Computed values

Q: What does DFT-r2SCAN give for Ag3Sn6As [P-3m1]?
A: The magnetization M is 0.00 μB per atom.

Q: What does r2SCAN+U give for monoclinic Fe2O5Ti [C2/c]?
A: The magnetization M is 0.00 μB per atom.

Task: estimate the HSEsol result for KNa2Sb [Pmmn].
Answer: magnetization M 0.00 μB per atom

Q: What does DFT-r2SCAN give for monoclinic CdGa2O6Zr [C2/c]?
A: The magnetization M is 0.00 μB per atom.